[DD-PBE0] Na₂MnSnTe₄ in No. 81: magnetic moment = 0.00 μB per atom
[DFT (r2SCAN)] UNi₅ in No. 216, biaxial ε∥ = +3%, (001) plane: energy relative to the unstrained cell = 17.85 meV/atom, mean in-plane stress, positive in tension = 7.317 GPa
[DFT (LDA)] zinc-blende gallium nitride in No. 216, +0.8% [110] uniaxial strain: hole mass (harmonic mean over directions) = 0.367 m_e, energy relative to the unstrained cell = 0.555 meV/atom, uniaxial stress, positive in tension = 2.218 GPa; vs measured: unstrained GaN (hexagonal, P63mc): hole mass 0.6 m_e (298 K)
[PET-OMat-S (machine-learned potential)] Mg₃CdF₈ in No. 65: volume = 12.5 Å³ per atom
[hybrid DFT (HSE06)] ZrPdGe in No. 187: computed band gap = 0.00 eV
[hybrid DFT (HSE06)] mercury sulfide (HgS) in No. 160: computed band gap = 0.44 eV; vs measured: HgS (red HgS, P3121): band gap 2.1 eV
[HSE12s] MgAg₂TiSe₄ in No. 82 (remark: without LO-TO splitting): highest zone-center phonon = 330 cm⁻¹
[MACE-MPA-0 (machine-learned potential)] Pd8Se7S in P1: volume = 20.5 Å³ per atom
[DFT (r2SCAN)] In₅Ga₂PSb₆ in No. 160, biaxial ε∥ = +1%, (0001) plane: lattice constant a = 4.533 Å, lattice constant c = 76.62 Å, density = 5.388 g/cm³, mean distance to the nearest neighbour = 2.711 Å, shortest distance from In to its first shell of neighbours = 2.707 Å, longest distance from In to its first shell of neighbours = 2.847 Å
[PET-OMAD-S (machine-learned potential)] Pt₆Ag₂Zn in No. 69, biaxial ε∥ = +2.4%, (001) plane: energy relative to the unstrained cell = 11.90 meV/atom, mean in-plane stress, positive in tension = 4.801 GPa
[DFT (LDA)] magnesium acetylide (MgC₂) in No. 136, biaxial ε∥ = +1.6%, (001) plane: computed band gap = 2.28 eV
[DFT (r2SCAN)] Hf2Nb2CN in P3m1: density = 10.66 g/cm³, mean distance to the nearest neighbour = 2.216 Å, lattice constant a = 3.172 Å, lattice constant c = 10.17 Å, mean distance from the Hf site to its 3 nearest neighbours = 2.250 Å
[DFT (r2SCAN)] mercury telluride (HgTe) in No. 194, P = 4 GPa (remark: doubtful): density of states within about 0.2 eV of the Fermi level = 0.396 states/eV per atom
[rVV10] Ta₃ReS₆Se₂ in No. 44, biaxial ε∥ = +3%, (010) plane: density of states within about 0.4 eV of the Fermi level = 0.422 states/eV per atom, energy relative to the unstrained cell = 24.34 meV/atom, mean in-plane stress, positive in tension = 6.161 GPa
[DFT-PBEsol] HZO (HfZrO₄) in No. 59: volume = 10.9 Å³ per atom
[rev-vdW-DF2] AuIn in No. 62, +1.2% [100] uniaxial strain: density of states within about 0.2 eV of the Fermi level = 0.294 states/eV per atom
[r2SCAN+D3(BJ)] La₂In₂SeS₅ in No. 8, with the lattice vectors of Y₂In₂SeS₅: computed smallest direct gap = 1.232 eV
[PBEsol+D3] simple hexagonal silicon in No. 191, input structure: Cmcm, No. 63: density of states within about 0.4 eV of the Fermi level = 0.390 states/eV per atom, energy relative to the P6/mmm structure = 2.42 meV/atom
[r2SCAN+SOC] C6H6Se6 in P21/c: hole mass (harmonic mean over directions) = 1.567 m_e
[HSE06+D3(BJ)] HfZrPtS₆ in No. 156, with the lattice vectors of HfTiPtS₆: computed smallest direct gap = 2.020 eV
[r2SCAN-L] CuSbSe in No. 31: density of states within about 0.2 eV of the Fermi level = 0.350 states/eV per atom
[DFT (r2SCAN)] Nb₃Co₈Pt in No. 156, P = 9 GPa: change in volume = -3.904 %
[DFT-PBEsol] CrVZrN₃ in No. 156, biaxial ε∥ = +0.75%, (0001) plane: density of states within about 0.2 eV of the Fermi level = 0.477 states/eV per atom, spin polarisation near the Fermi level = -4.25 %, largest spin moment on one atom = 2.257 μB, magnetocrystalline anisotropy (positive for an easy axis) = 0.003 meV/atom, magnetocrystalline anisotropy per volume (positive for an easy axis) = 0.047 MJ/m³, orbital moment of the most magnetic element = -0.024 μB
[DFT-PBEsol] NaLi₂AcP₂ in No. 164: computed smallest direct gap = 1.113 eV